DFT results

- Rh4Ni2Hf2C (space group I4/mmm): DFT-HSE06 calculated energy gap including spin-orbit interaction 0.00 eV
- Mn5Sb4 (space group I4/m): DFT-r2SCAN distance between the nearest manganese and antimony atoms 2.74 Å
- GdRu4B4 (space group I41/acd), 99Ru Mössbauer spectrum: DFT-r2SCAN Ru IS vs. Ru metal -0.22 mm/s, Ru Mössbauer quadrupole coupling constant e²qQ -0.44 mm/s, electric field gradient (EFG) Vzz at ruthenium nuclei -5.66 ×10²¹ V/m², ruthenium electric field gradient (EFG) asymmetry parameter 0.82
- GaLaGe2 (space group P4/mmm): DFT-r2SCAN ε″ (interband, 3 eV) 12, ε″ (interband, 5 eV) 5.9
- RuNi2Mo (space group I-4m2): DFT-r2SCAN bulk modulus B 273 GPa
- BiTlP2Se6 (space group P2_1/c): r²SCAN+rVV10 electron density-of-states effective mass 2.0 m_0, CB effective density of states at 300 K 7.4e+19 cm⁻³, energy distance from the lowest conduction band to the next 0.05 eV, hole effective mass 1.0 m_0, m*_DOS,h 1.8 m_0, valence band effective density of states Nv at 300 K 6e+19 cm⁻³
- SnNiMg (space group P4/nmm): DFT-r2SCAN distance between the nearest nickel and tin atoms 2.60 Å, distance between the nearest magnesium and nickel atoms 2.73 Å
- Pt6RhMo2 (space group C2/m): DFT-r2SCAN number of electrons in occupied 4d states per Mo atom 5.1, occupied Mo 4d band centre relative to EF -3.34 eV, number of electrons in occupied 4d states per Rh atom 8.3, occupied Rh 4d band centre relative to EF -2.81 eV, number of electrons in occupied 5d states per Pt atom 8.9, occupied Pt 5d band centre relative to EF -3.92 eV
- RuLi2NaF6 (space group R3): DFT-HSE06 calculated minimum direct band gap 2.83 eV
- CuRb2Cl3 (space group Pnma): r²SCAN+rVV10 shifted to the HSE06 gap n∞ 1.67, high-frequency dielectric constant ε∞ 2.80, refractive index n (λ = 589 nm) 1.70, static electronic birefringence 0.025, birefringence (λ = 589 nm) 0.032, Abbe number (νd) 39
- Zn3LaAs3 (space group P6_3/mmc): DFT-r2SCAN number of electrons in occupied 5d states per La atom 2.0, number of electrons in occupied 4f states per La atom 0.2, mean energy of the filled lanthanum 4f states measured from the valence band edge -1.90 eV, number of electrons in occupied 3d states per Zn atom 10, mean energy of the filled zinc 3d states measured from the valence band edge -7.39 eV, number of electrons in occupied 4s states per As atom 1.7
- InRu5Ta4 (space group P4/mmm), 99Ru Mössbauer spectrum: DFT-r2SCAN mean IS (vs. metallic Ru) -0.15 mm/s
- ZnPdMg (space group Imma): DFT-r2SCAN ε″ (interband, 3 eV) 7.7, ε″ (interband, 5 eV) 4.6
- Ni2ScB2 (space group I4/mmm): DFT-r2SCAN CIELAB lightness L* 81, a* value 2, CIE b* 7, CIE 1976 a,b chroma 7
- Y3Co3Cu (space group Cmcm): DFT-r2SCAN mean Bader charge on yttrium atoms 1.46 e, mean Bader charge on cobalt atoms -1.20 e, mean Bader charge on copper atoms -0.78 e
- Ru5W (space group Amm2): DFT-r2SCAN DOS(EF) 0.86 per eV per atom
- Ni2Sc3Si4 (space group Pnma): DFT-r2SCAN resistivity × MFP, worst axis 43.7 ×10⁻¹⁶ Ω m²
- GaZn2Ir2 (space group P4/mbm): DFT-r2SCAN volume 15.3 Å³ per atom
- Pt3CaAs (space group P4/nmm): DFT-r2SCAN unsigned quadrupole coupling constant (QCC) of As 28.2 MHz, highest zero-field quadrupole resonance frequency of the As nuclei 14.1 MHz
- RhLaBN (space group P4/nmm): DFT-r2SCAN distance between the nearest boron and nitrogen atoms 1.46 Å, distance between the nearest rhodium and boron atoms 2.22 Å, distance between the nearest lanthanum and nitrogen atoms 2.50 Å
- C13H12N2O4 (space group P2_1): r²SCAN+rVV10 calculated minimum direct band gap 3.01 eV
- Ce2H2IBr3 (space group P3m1): r²SCAN+rVV10 shifted to the HSE06 gap n∞ 1.91, high-frequency dielectric constant ε∞ 3.66, refractive index n (λ = 589 nm) 1.94, static electronic birefringence 0.048, birefringence (λ = 589 nm) 0.053, Abbe number (νd) 44
- C20H8F6O6 (space group P-1): r²SCAN+rVV10 me* 9.30 m_0
- Nb2Cu2GeSi (space group P4mm): DFT-r2SCAN CIELAB lightness L* 76, a* value 4, CIE b* -1, CIE 1976 a,b chroma 4
- C16H16N2O2S (space group P-1): DFT-HSE06 calculated energy gap 3.20 eV
- AgNi9Nb2 (space group P4/mmm): DFT-r2SCAN mean Bader charge on niobium atoms 1.27 e, mean Bader charge on nickel atoms -0.26 e, mean Bader charge on silver atoms -0.17 e
- Nd2TeO6 (space group P2_12_12_1): DFT-r2SCAN electron density-of-states effective mass 0.60 m_0, CB effective density of states at 300 K 1.2e+19 cm⁻³, energy distance from the lowest conduction band to the next 0.42 eV, hole effective mass 14 m_0, m*_DOS,h 16 m_0, valence band effective density of states Nv at 300 K 1.6e+21 cm⁻³
- GaPCl (space group R-3m): r²SCAN+rVV10 mh* (ab plane) 0.53 m_0, effective hole mass along the crystallographic c axis 15 m_0
- GaInTe3 (space group Cc): r²SCAN+rVV10 ratio of bulk modulus to shear modulus 1.79, longitudinal wave speed cL 2.94 km/s, transverse elastic wave velocity vt 1.67 km/s, average sound velocity 1.85 km/s, Debye temperature 171 K, minimum lattice contribution to the thermal conductivity 0.34 W m⁻¹ K⁻¹
- NpNa2F6 (space group C2): DFT-r2SCAN magnitude of the Np spin magnetic moment with spin-orbit coupling 2.46 Bohr magnetons
- Ti5MnCo4 (space group P4/mmm): DFT-r2SCAN modulus of rigidity (G) 89.9 GPa, Young's modulus E 229 GPa, Poisson ratio 0.27, density 6.66 g/cc, modulus of hydrostatic compression 166 GPa, universal elastic anisotropy index 0.08
- GaLa2Se (space group Cmcm): r²SCAN+rVV10 mean Bader charge on lanthanum atoms 1.41 e, mean Bader charge on gallium atoms -1.29 e, mean Bader charge on selenium atoms -1.52 e